Simulation summary

According to Hartree-Fock, a Sb_Cd center in ZnCdMg₂S₄ (space group I4̄2m) (on 1 of 5 sublattice sites) has a total spin magnetic moment of the cell of 1 Bohr magnetons and a largest on-site spin moment of 0.390 Bohr magnetons. According to DFT-PBEsol, a neutral V_Cs center (6-fold site) in Cs₃GeF₇ (space group P4/mbm) (44-atom host supercell) has a total spin magnetic moment of the cell of 1 Bohr magnetons and a largest on-site spin moment of 0.292 Bohr magnetons. According to optB88-vdW, a Ba_Y center (site 2 of 2) in ZrY₂CaO₆ (space group R3) (on 1 of 8 sublattice sites) has a total spin magnetic moment of the cell of 1 Bohr magnetons and a largest on-site spin moment of 0.118 Bohr magnetons. According to DFT-PBEsol, a S_Cl center (site 3 of 3) in a sheet of VNICl₃ (with 16.7% sulfur) (remark: doubtful) has a total spin magnetic moment of the cell of 0.090 Bohr magnetons and a largest on-site spin moment of 0.019 Bohr magnetons.